Simulation summary

Hf(OEt)4 adsorbed on amorphous SiO2 with 4.1 F per nm², adsorbed as the whole molecule, 0.69 per square nanometre / r²SCAN+rVV10 (remark: not checked against measurements; one small patch, and a learned potential made the glass; counts from the monomer, though the vapour can be largely dimers; the surface is metastable, as it has a lower form) / energy of adsorption, negative when adsorption is favorable: -1.46 eV